Calculated properties

ordered Cs0.5K0.5Li2As0.5P0.5 in Pmm2, #25 by r2SCAN meta-GGA (remark: without LO-TO splitting) => highest-frequency Γ mode without LO–TO splitting 462 cm-1